According to transition-state theory on optB88-vdW//r2SCAN+rVV10 (no better than guessing on published processes), the initial uptake of HfCl4 after the inhibitor (dimethylamino)trimethylsilane (100 Pa; a layer with a one-molecule gap in each cell wherever it stays) on Ru(0001), with a full layer of H in fcc hollows versus amorphous SiO2 with 4.1 OH per nm² (precursor pressure of 10 Pa) (remark: r2SCAN+rVV10 missed its lab check on sticking probabilities; first steps on ideal surfaces, not a film's selectivity; one patch of a glass that a learned potential made; the limits are for a further step that takes 1 s or no time; the slab has a lower form; this approach missed its lab check on selectivity; uptake on SiO2 may be too high) has a lower limit of log10 of the uptake rate on H-covered Ru over that on SiO2 (150 °C) of -17.5, a lower limit of log10 of the uptake rate on H-covered Ru over that on SiO2 (250 °C) of -16.7, a upper limit of log10 of the uptake rate on H-covered Ru over that on SiO2 (150 °C) of -12.4 and a upper limit of log10 of the uptake rate on H-covered Ru over that on SiO2 (250 °C) of -10.2.